We ran r2SCAN on Nb5Ta3 in P4/mmm and found that its imaginary part of the interband dielectric function at 0.5 eV is 17, its imaginary part of the interband dielectric function at 0.75 eV is 7.6, its imaginary part of the interband dielectric function at 1 eV is 7.5, its imaginary part of the interband dielectric function at 1.25 eV is 9.4, its imaginary part of the interband dielectric function at 1.5 eV is 10 and its imaginary part of the interband dielectric function at 2 eV is 12. When AlCuPt3 in Cmcm is calculated with r2SCAN, the imaginary part of the interband dielectric function at 0.5 eV is 71, the imaginary part of the interband dielectric function at 0.75 eV is 42, the imaginary part of the interband dielectric function at 1 eV is 32, the imaginary part of the interband dielectric function at 1.25 eV is 26, the imaginary part of the interband dielectric function at 1.5 eV is 22 and the imaginary part of the interband dielectric function at 2 eV is 16. When Ag4MgCa in F-43m is calculated with r2SCAN, the imaginary part of the interband dielectric function at 0.5 eV is 75, the imaginary part of the interband dielectric function at 0.75 eV is 42, the imaginary part of the interband dielectric function at 1 eV is 25, the imaginary part of the interband dielectric function at 1.25 eV is 18, the imaginary part of the interband dielectric function at 1.5 eV is 14 and the imaginary part of the interband dielectric function at 2 eV is 6.4. When AlZr3 in I4/mmm is calculated with r2SCAN, the imaginary part of the interband dielectric function at 0.5 eV is 76, the imaginary part of the interband dielectric function at 0.75 eV is 60, the imaginary part of the interband dielectric function at 1 eV is 46, the imaginary part of the interband dielectric function at 1.25 eV is 34, the imaginary part of the interband dielectric function at 1.5 eV is 29 and the imaginary part of the interband dielectric function at 2 eV is 21. We ran r2SCAN on LaPdPtSb2 in P4/nmm and found that its imaginary part of the interband dielectric function at 3 eV is 11 and its imaginary part of the interband dielectric function at 5 eV is 7.2. We ran r2SCAN on Sc2MoGa5 in I4mm and found that its imaginary part of the interband dielectric function at 0.5 eV is 13, its imaginary part of the interband dielectric function at 0.75 eV is 39, its imaginary part of the interband dielectric function at 1 eV is 40, its imaginary part of the interband dielectric function at 1.25 eV is 32, its imaginary part of the interband dielectric function at 1.5 eV is 31 and its imaginary part of the interband dielectric function at 2 eV is 23. We ran r2SCAN on PdRhCr4 in F-43m and found that its imaginary part of the interband dielectric function at 0.5 eV is 109, its imaginary part of the interband dielectric function at 0.75 eV is 56, its imaginary part of the interband dielectric function at 1 eV is 39, its imaginary part of the interband dielectric function at 1.25 eV is 33, its imaginary part of the interband dielectric function at 1.5 eV is 32 and its imaginary part of the interband dielectric function at 2 eV is 29. When Sr2Au3Sb in Fmmm is calculated with r2SCAN, the imaginary part of the interband dielectric function at 0.5 eV is 12, the imaginary part of the interband dielectric function at 0.75 eV is 21, the imaginary part of the interband dielectric function at 1 eV is 22, the imaginary part of the interband dielectric function at 1.25 eV is 22, the imaginary part of the interband dielectric function at 1.5 eV is 20 and the imaginary part of the interband dielectric function at 2 eV is 14. When La2Ag2Sn in Immm is calculated with r2SCAN, the imaginary part of the interband dielectric function at 3 eV is 9.5 and the imaginary part of the interband dielectric function at 5 eV is 6.3. When Al3Ag7 in Pmm2 is calculated with r2SCAN, the imaginary part of the interband dielectric function at 3 eV is 4.8 and the imaginary part of the interband dielectric function at 5 eV is 3.6. When YPt2Cu2 in I4/mmm is calculated with r2SCAN, the imaginary part of the interband dielectric function at 3 eV is 14 and the imaginary part of the interband dielectric function at 5 eV is 6.6. We ran r2SCAN on CaYPd5Si2 in P4/mmm and found that its imaginary part of the interband dielectric function at 3 eV is 8.7 and its imaginary part of the interband dielectric function at 5 eV is 5.8. We ran r2SCAN on HfZrCuZn in F-43m and found that its imaginary part of the interband dielectric function at 3 eV is 13 and its imaginary part of the interband dielectric function at 5 eV is 9.1. When PtCo2Zr5 in I4/mcm is calculated with r2SCAN, the imaginary part of the interband dielectric function at 3 eV is 16 and the imaginary part of the interband dielectric function at 5 eV is 10. We ran r2SCAN on Zn5Pd2 in C2/c and found that its imaginary part of the interband dielectric function at 3 eV is 11 and its imaginary part of the interband dielectric function at 5 eV is 6.1. When La2Ag3Zn4In in P-4m2 is calculated with r2SCAN, the imaginary part of the interband dielectric function at 3 eV is 7.5 and the imaginary part of the interband dielectric function at 5 eV is 6.4. We ran r2SCAN on Ga2AgCa3 in Cmmm and found that its imaginary part of the interband dielectric function at 3 eV is 7.0 and its imaginary part of the interband dielectric function at 5 eV is 4.2. We ran r²SCAN+rVV10 on ScCu2Bi2O4Se2 in I4/mmm and found that its imaginary part of the interband dielectric function at 3 eV is 4.9 and its imaginary part of the interband dielectric function at 5 eV is 7.3. We ran r2SCAN on SnNbCo2 in Fm-3m and found that its imaginary part of the interband dielectric function at 0.5 eV is 15, its imaginary part of the interband dielectric function at 0.75 eV is 10, its imaginary part of the interband dielectric function at 1 eV is 7.8, its imaginary part of the interband dielectric function at 1.25 eV is 6.3, its imaginary part of the interband dielectric function at 1.5 eV is 6.1 and its imaginary part of the interband dielectric function at 2 eV is 25. We ran r2SCAN on Rh3Ti2Ge in Cmmm and found that its imaginary part of the interband dielectric function at 3 eV is 25 and its imaginary part of the interband dielectric function at 5 eV is 11. When Zn5Au5Ba2 in Pmmm is calculated with r2SCAN, the imaginary part of the interband dielectric function at 0.5 eV is 100, the imaginary part of the interband dielectric function at 0.75 eV is 53, the imaginary part of the interband dielectric function at 1 eV is 38, the imaginary part of the interband dielectric function at 1.25 eV is 22, the imaginary part of the interband dielectric function at 1.5 eV is 17 and the imaginary part of the interband dielectric function at 2 eV is 11. We ran r2SCAN on PdRhHfSc in F-43m and found that its imaginary part of the interband dielectric function at 0.5 eV is 80, its imaginary part of the interband dielectric function at 0.75 eV is 25, its imaginary part of the interband dielectric function at 1 eV is 15, its imaginary part of the interband dielectric function at 1.25 eV is 11, its imaginary part of the interband dielectric function at 1.5 eV is 9.2 and its imaginary part of the interband dielectric function at 2 eV is 7.1. When L21 Zn2AuAg is calculated with r2SCAN, the imaginary part of the interband dielectric function at 3 eV is 11 and the imaginary part of the interband dielectric function at 5 eV is 3.3. We ran r²SCAN+rVV10 on InY5Se4 in I4/m and found that its imaginary part of the interband dielectric function at 0.5 eV is 25, its imaginary part of the interband dielectric function at 0.75 eV is 17, its imaginary part of the interband dielectric function at 1 eV is 11, its imaginary part of the interband dielectric function at 1.25 eV is 11, its imaginary part of the interband dielectric function at 1.5 eV is 13 and its imaginary part of the interband dielectric function at 2 eV is 9.7.